PW6B95-D3(BJ)//ωB97X-D3(BJ) predicts that the pre-reactive complex for gas-phase ligand exchange between GaHF2 and BH3 to form GaH2F and BH2F (in the singlet electronic state) (remark: not checked against measurements) has a 298 K enthalpy referenced to the isolated reactants of -108.2 kJ mol⁻¹.
ωB97M-V//ωB97X-D3(BJ) gives an intermediate of the gas-phase ligand exchange MgCp2 + AlH3 → MgHCp + AlH2Cp (singlet state, old and new bonds both present) (remark: not checked against measurements) a 298 K enthalpy referenced to the isolated reactants of -85.1 kJ mol⁻¹.
PBE0-D3(BJ)//ωB97X-D3(BJ) predicts that the product complex (PC) for Si(OCH3)4 + N2H4 → Si(NHNH2)(OCH3)3 + CH3OH (protolysis, gas phase) (in the singlet electronic state) (remark: not checked against measurements) has a 298 K enthalpy referenced to the isolated reactants of 14.9 kJ mol⁻¹.
PW6B95-D3(BJ)//ωB97X-D3(BJ) gives the reactant complex of the gas-phase insertion ReCl5 + SiH2 → Re(SiH2Cl)Cl4 (triplet) (remark: not checked against measurements; strong spin-orbit coupling is left out) a 298 K enthalpy referenced to the isolated reactants of -129.7 kJ mol⁻¹.
r²SCAN-D4//ωB97X-D3(BJ) gives the encounter complex in the gas-phase protolytic reaction of Rh(NH2)3F3 with NH3 yielding Rh(NH2)4F2 and HF (multiplicity = 2) (remark: not checked against measurements; spin-contaminated) a 298 K enthalpy referenced to the isolated reactants of -49.6 kJ mol⁻¹.
ωB97M-V//ωB97X-D3(BJ) predicts that an intermediate of the gas-phase oxidative addition Mo(C6H6)(CO)2 + CH4 → MoH(C6H6)(CH3)(CO)2 (singlet, with both the old and the new bonds, off the path) (remark: not checked against measurements) has a 298 K enthalpy referenced to the isolated reactants of -39.3 kJ mol⁻¹.
ωB97M-V//ωB97X-D3(BJ) gives an intermediate of the gas-phase ligand exchange Ta((CH3)3CN)(N(CH3)2)3 + BCl3 → Ta((CH3)3CN)(N(CH3)2)2Cl + BCl2N(CH3)2 (singlet state, old and new bonds both present) (remark: not checked against measurements) a 298 K enthalpy referenced to the isolated reactants of -177.0 kJ mol⁻¹.
r²SCAN-D4//ωB97X-D3(BJ) gives the product complex of the gas-phase abstraction Ni(tmeda)Cl2 + F → Ni(CH3N(CH3)CH2CHN(CH3)CH3)Cl2 + HF (doublet; tmeda: tetramethylethylenediamine) (remark: not checked against measurements; spin-contaminated) a 298 K enthalpy referenced to the isolated reactants of -279.1 kJ mol⁻¹.
PBE0-D3(BJ)//ωB97X-D3(BJ) predicts that the reactant complex of the gas-phase ligand exchange NbH2Cl3 + BH3 → NbH3Cl2 + BH2Cl (singlet) (remark: not checked against measurements) has a 298 K enthalpy referenced to the isolated reactants of -181.4 kJ mol⁻¹.
ωB97M-V//ωB97X-D3(BJ) gives the product complex of the gas-phase ligand exchange TiI4 + In(CH3)3 → Ti(CH3)I3 + In(CH3)2I (singlet) (remark: not checked against measurements) a 298 K enthalpy referenced to the isolated reactants of -81.1 kJ mol⁻¹.
ωB97M-V//ωB97X-D3(BJ) predicts that the pre-reactive complex for gas-phase ligand exchange between GaH(C2H5)2 and BH3 to form GaH2(C2H5) and BH2CH2CH3 (in the singlet electronic state) (remark: not checked against measurements) has a 298 K enthalpy referenced to the isolated reactants of -146.6 kJ mol⁻¹.
PW6B95-D3(BJ)//ωB97X-D3(BJ) predicts that the pre-reaction complex of the gas-phase protolysis HfF4 + CH3CH(CH3)OH → Hf(CH3CH(CH3)O)F3 + HF (in the singlet electronic state) (remark: not checked against measurements) has a 298 K enthalpy referenced to the isolated reactants of -92.5 kJ mol⁻¹.
PW6B95-D3(BJ)//ωB97X-D3(BJ) gives the reactant complex of the gas-phase reaction Ti(N(CH3)2)4 + cyclo[NHSiH2NHSiH2] → Ti(NHSiH2NHSiH2N(CH3)2)(N(CH3)2)3 (singlet; second reactant: a molecular model of a silazane ring of two Si; surface modeled: silicon nitride) (remark: not checked against measurements; a structure keeps a stray imaginary mode) a 298 K enthalpy referenced to the isolated reactants of -46.4 kJ mol⁻¹.
PW6B95-D3(BJ)//ωB97X-D3(BJ) gives the reactant complex (RC) of MoO2Cl2 + CH3C(O)OH → MoO2(CH3C(O)O)Cl + HCl, a gas-phase protolysis (in the singlet electronic state) (remark: not checked against measurements) a 298 K enthalpy referenced to the isolated reactants of -38.6 kJ mol⁻¹.
r²SCAN-D4//ωB97X-D3(BJ) predicts that the post-reaction complex for the gas-phase ligand metathesis Nb(CH3)2F3 + Al(CH3)3 → Nb(CH3)3F2 + Al(CH3)2F (in the singlet electronic state) (remark: not checked against measurements) has a 298 K enthalpy referenced to the isolated reactants of -128.3 kJ mol⁻¹.
PW6B95-D3(BJ)//ωB97X-D3(BJ) gives the product complex of the gas-phase ligand exchange Ni(acac)2 + Al(CH3)2Cl → Ni(acac)Cl + Al(acac)(CH3)2 (triplet; acac: acetylacetonate) (remark: not checked against measurements; a ground state's spin is unsure) a 298 K enthalpy referenced to the isolated reactants of -143.6 kJ mol⁻¹.